When neutral v_Se (site 3 of 3) in a sheet of SnHfSSe₃ (24 atoms/cell) is calculated with HISS (remark: doubtful), the CBM depth below vacuum is 5.05 eV.
When RhYPO (1 0 0) (P4/nmm) (film 5.9 angstroms in thickness) is calculated with DFT (r2SCAN), the average DOS within approximately ±0.2 eV of the Fermi level is 0.466 states/eV per atom.
We ran DFT (r2SCAN) on neutral v_In (next to 3 S) in In₆Se₃S₂ (C2/m) (33-atom cell, chemical potentials of the pure elements) and found that its ΔE_f is 0.42 eV.
We ran hybrid DFT (HSE06) on neutral Li_Zr in ZrLi₂Rb₂Te₄ (C2) (36 atoms/cell) and found that its calculated largest spacing between adjacent energy levels near the Fermi level is 1.658 eV, its calculated E_LUMO − E_HOMO is 0.000 eV, its cell spin magnetic moment is 1 μ_B and its largest local spin magnetic moment μ_spin is 0.176 μ_B.